We ran r²SCAN on In₂SrAs₂ in P6₃/mmc and found that its volume is 29 Å³/atom.

When Ta₃AgO₈ in Ibam is calculated with r²SCAN, the volume is 11 Å³/atom.

We ran r²SCAN on Pd₂Rh in P-3m1 and found that its volume is 15 Å³/atom.

We ran r²SCAN on PtCuSbS₂ in Cmc2₁ and found that its volume is 19 Å³/atom.

We ran r²SCAN on Sm₂C₂Te in C2/c and found that its volume is 22 Å³/atom.

When Sc11Ta3O24 in P1 is calculated with r²SCAN, the volume is 11 Å³/atom.

When Cu₆Pd₁₂Sb in R-3 is calculated with r²SCAN, the volume is 14 Å³/atom.

When Nb₉ZrBa₄O₁₈ in I4/mmm is calculated with r²SCAN, the volume is 14 Å³/atom.

We ran r²SCAN on Cr₆DyGe₆ in Amm2 and found that its volume is 16 Å³/atom.

We ran r²SCAN+U on ScTiVO4 in P4322 and found that its volume is 12 Å³/atom.

We ran r²SCAN on uranium digermanide (UGe₂) in Cmmm and found that its volume is 21 Å³/atom.

When Co₄Sc₃P₄ in Immm is calculated with r²SCAN, the volume is 13 Å³/atom.